DFT results

## lone Ti adatom on stepped Pt(111) at the B step (triangular microfacet)
RPBE results
remark: the same calculation in r2SCAN+rVV10 missed its lab check on barriers; the adatom is metastable, as it's lower once it enters or rearranges the surface; the program warned about an electronic state
E_d for hopping along the lower side of the step edge: 0.307 eV
step-descent barrier by hopping, from the upper step edge: 0.717 eV
energy barrier for an adatom at the upper step edge to descend by exchange with a step-edge atom: 0.075 eV
ES barrier for descent by exchange, E_saddle(step) − E_saddle(terrace): 0.016 eV

## isolated Sn adatom at the A step of stepped Ti(0001) (square microfacet)
PBEsol results
remark: the same calculation in r2SCAN+rVV10 missed its lab check on barriers
E_d for hopping along the lower side of the step edge: 0.219 eV
step-descent barrier by hopping, from the upper step edge: 1.089 eV
energy barrier for an adatom at the upper step edge to descend by exchange with a step-edge atom: 0.158 eV

## a single Ta adatom at a close-packed step of Al(100)
r2SCAN+rVV10 results
remark: this method missed its lab check on barriers; the adatom is metastable, as it's lower once it enters or rearranges the surface; it may sink or react before it hops
E_d for hopping along the lower side of the step edge: 0.369 eV
step-descent barrier by hopping, from the upper step edge: 2.077 eV
energy barrier for an adatom at the upper step edge to descend by exchange with a step-edge atom: 0.023 eV